amorphous Ga-Zn-O with Ga:Zn = 1:5, O atom (bonded to 4 Zn; 2.91 Å from the defect) at an O vacancy (charge 0; the missing O was bonded to 1 Ga and 3 Zn; nearest metals Zn at 1.4 Å, Zn at 1.8 Å, Zn at 1.9 Å, Ga at 3.0 Å and Zn at 3.4 Å) by r2SCAN (remark: such values missed their lab check; a learned potential made the glass; includes a lasting rearrangement of the glass) → electric quadrupole coupling constant C_Q of the O-17 nucleus 0.73 MHz, asymmetry parameter of the nuclear quadrupole interaction 0.56
a-InGaZnO (In:Ga:Zn = 1:4:1), O atom (neighbours Ga at 1.84 Å (which has 4 O), Ga at 1.88 Å (5 O), Ga at 1.93 Å (5 O)), non-defective cell, melt-quench realization 8, spectrum broadened by 1 eV, photon energies calibrated using the experimental ZnO peak by r2SCAN with a full core hole (remark: such values missed their lab check; a learned potential made the glass) → rising-edge energy at 0.25 Mb in the O K-edge absorption spectrum 533.11 eV, center of mass of the O K-edge XAS spectrum between 528 and 548 eV 539.09 eV, O K-edge XAS peak position (1st of 2 peaks) 535.4 eV, O K-edge photoabsorption peak location (no. 2 of 2) 539.0 eV